formula & symmetry & case & theory & result \\
\hline
GaYP₂ & P-4m2 & - & r²SCAN & average volume per atom 25.7 A^3/atom \\
SbFeO₂F₂ & C2/c & at p = 8 GPa & SCAN & largest atomic spin magnetic moment 4.128 Bohr magnetons \\